Q: What does PBE give for SbAl2PAs2 (space group Imm2)?
A: The density is 3.803 g/cm³, the mean nearest-neighbor separation is 2.477 angstrom, the lattice parameter along the a axis is 4.080 angstrom, the unit-cell parameter b is 12.72 angstrom, the unit-cell parameter c is 6.000 angstrom and the ⟨dNN⟩ (Sb site, 4-fold coordination) is 2.807 angstrom.

Task: estimate the PBEsol result for CuAuO2 (space group P-3m1).
Answer: density 10.98 g/cm³, mean nearest-neighbor separation 2.131 angstrom, lattice parameter along the a axis 2.899 angstrom and ⟨dNN⟩ (Cu site, 8-fold coordination) 2.206 angstrom

Q: What does r²SCAN give for KYHf2O6 (space group Amm2)?
A: The density is 7.074 g/cm³, the mean nearest-neighbor separation is 2.131 angstrom, the lattice parameter along the a axis is 8.183 angstrom, the unit-cell parameter b is 5.706 angstrom, the unit-cell parameter c is 5.841 angstrom and the ⟨dNN⟩ (Y site, 11-fold coordination) is 2.738 angstrom.

Q: What does PBEsol give for NiFe (space group Fmmm)?
A: The density is 8.799 g/cm³, the mean nearest-neighbor separation is 2.448 angstrom, the lattice parameter along the a axis is 4.917 angstrom, the unit-cell parameter b is 7.039 angstrom and the unit-cell parameter c is 9.992 angstrom.
As measured, NiFe (tetrataenite, P4/mmm) has a density of 8.28 g/cm³.

Task: estimate the PBEsol result for Ni4AgCuBi2 (space group Pm).
Answer: density 10.95 g/cm³, mean nearest-neighbor separation 2.465 angstrom, lattice parameter along the a axis 5.420 angstrom, unit-cell parameter b 3.851 angstrom, unit-cell parameter c 6.542 angstrom and conventional unit cell angle β 113.7 degrees

Task: estimate the PBEsol result for FeNi2Cu (space group R3m).
Answer: density 9.132 g/cm³, mean nearest-neighbor separation 2.458 angstrom, lattice parameter along the a axis 2.467 angstrom, unit-cell parameter c 24.50 angstrom and ⟨dNN⟩ (Fe site, 12-fold coordination) 2.483 angstrom

Task: estimate the PBE result for W3CrB8 (space group P3m1).
Answer: density 10.73 g/cm³, mean nearest-neighbor separation 1.920 angstrom, lattice parameter along the a axis 2.995 angstrom, unit-cell parameter c 13.75 angstrom and ⟨dNN⟩ (Cr site, 10-fold coordination) 2.222 angstrom

Q: What does PBE give for Na2Ga (space group I4/mcm)?
A: The density is 2.301 g/cm³, the mean nearest-neighbor separation is 3.053 angstrom, the lattice parameter along the a axis is 7.903 angstrom, the unit-cell parameter c is 5.348 angstrom and the ⟨dNN⟩ (Ga site, 10-fold coordination) is 3.129 angstrom.